1. LiTlCl4 (C2/m), sheet, 1 layer: HSE06+D3 average nearest-neighbor distance 2.498 angstrom, out-of-plane distance between the outermost atoms 2.950 angstrom, cell length a 3.877 angstrom, cell parameter along the b axis 6.373 angstrom
2. orthorhombic ordered WSe$_{0.5}$Te$_{1.5}$ (Pmc2$_{1}$, No. 26), freestanding sheet, 3L: rVV10 (remark: doubtful) E$_{vac}$ − E$_{VBM}$ 4.33 eV
3. monoclinic Nb$_{2}$NiS$_{6}$ (C2/m, No. 12), neutral vacancy on the S sublattice (next to 2 Nb and 1 Ni), 27-atom host supercell: N12 density of electronic states g(E) within roughly 0.4 eV on either side of the Fermi level 0.284 states/eV per atom
4. Ti4VGa3 (I4/mcm), (101) surface, 11.0 Å film: PBEsol net magnetization 0.10 Bohr magnetons per atom
5. tetragonal TiZn$_{3}$Zr$_{2}$ (P4/mmm, No. 123): PBEsol heat of formation -0.27 eV/atom
6. tetragonal CuRh$_{2}$Si (P4/mmm, No. 123), Ga substituting for Si, 1/8 substitution: HSE06 substitutional energy 0.79 eV
7. Ti3AsSe3 (P63/m), (0001) surface, 5.3 Å film: PBEsol E$_{surf}$ 1.06 J/m^2
8. monoclinic CrO$_{4}$U (0 0 1) (P2$_{1}$/c, No. 14), 8.0-Å-thick slab: PBEsol E$_{surf}$ 1.03 J/m^2
9. orthorhombic Ca$_{3}$MgO$_{4}$ (Cmmm, No. 65), Ga substituting for Mg, 1/4 substitution: PBEsol theoretical largest energy gap near the Fermi level 2.053 eV, theoretical E$_{gap}$ (HOMO-LUMO) 0.024 eV
10. trigonal CoFe$_{4}$ (10$\bar{1}$1) (P$\bar{3}$m1, No. 164), 8.4-Å-thick slab: PBEsol (remark: doubtful) average nearest-neighbor distance 2.358 angstrom, extent of the slab's atomic coordinates along the surface normal 8.172 angstrom, shortest interatomic distance 2.288 angstrom
11. chalcopyrite zinc silicon arsenide: HSE06 theoretical largest energy gap near the Fermi level 1.788 eV, theoretical E$_{gap}$ (HOMO-LUMO) 1.788 eV [lab value: band gap 1.74 eV]
12. trigonal CuScSe$_{2}$ (11$\bar{2}$0) (P3m1, No. 156), 11.7-Å-thick slab: r²SCAN E$_{vac}$ − E$_{VBM}$ 5.03 eV
13. trigonal Nb$_{2}$S$_{7}$TeW$_{2}$ (P3m1, No. 156), Sb substituting for W (site 2 of 2), 1/6 substitution: PET-MAD-S 1.6 (machine-learned potential) (remark: doubtful: it includes the strain energy of another functional's geometry) substitutional energy 4.14 eV
14. Sc7Si2Te2 (Imm2), P substituting for Te (7-fold site), 1 in 6: PBEsol substitutional energy -0.36 eV
15. tetragonal Al$_{3}$CoRhRu (P4mm, No. 99): r²SCAN cell length a 2.939 angstrom, lattice parameter c 8.769 angstrom
16. PtNiCuAl (Pmmm), Fe substituting for Ni, 1 in 8: PBEsol density of electronic states g(E) within roughly 0.4 eV on either side of the Fermi level 0.404 states/eV per atom, electron spin polarization in an energy window around E$_{F}$ -23.91 %, net μ$_{spin}$ per cell 2.26 Bohr magnetons, largest single-site spin moment (m$_{max}$) 2.371 Bohr magnetons
17. K3LaBr6 (R-3): SOGGA average ε$_{∞}$ 2.671, long-wavelength refractive index n$_{∞}$ averaged over polarisation directions 1.634, refractive index difference n$_{e}$ − n$_{o}$ 0.041
18. Mg$_{5}$Y, (101)-oriented film, t$_{film}$ ≈ 13 Å, surface ∥ parent {301}_tet, Ag replacing the outermost Mg: PBEsol vacuum work function 3.81 eV
19. tetragonal AgInMg$_{2}$S$_{4}$ (I$\bar{4}$2m, No. 121), Bi substituting for S, 25% Bi-doped: r²SCAN cell length a 6.141 angstrom, lattice parameter c 10.96 angstrom, avg. dopant–NN distance (4 neighbors) 2.860 angstrom, ΔV/V (per-atom volumes) 8.900 %
20. CaRhBi2 (P4/nmm): PBEsol density of electronic states g(E) within roughly 0.4 eV on either side of the Fermi level 0.599 states/eV per atom
21. monoclinic Ca$_{6}$SeTe$_{5}$ (C2/m, No. 12): SOGGA11 K$_{0}$ 38 GPa
22. monoclinic Al$_{3}$As$_{5}$GaIn (0 1 0) (Cm, No. 8), 6.1-Å-thick slab: PBEsol E$_{surf}$ 0.76 J/m^2
23. monoclinic ordered RuAs$_{1.5}$P$_{0.5}$ (Pm, No. 6), Bi substituting for P, 1/4 substitution: r²SCAN substitutional energy 1.84 eV
24. tetragonal Co$_{2}$Ga$_{3}$Mn (1 1 0) (P4/mmm, No. 123), 7.8-Å-thick slab: r²SCAN (remark: doubtful) density of electronic states g(E) within roughly 0.2 eV on either side of the Fermi level 0.503 states/eV per atom, electron spin polarization in an energy window around E$_{F}$ -11.78 %, largest single-site spin moment (m$_{max}$) 3.990 Bohr magnetons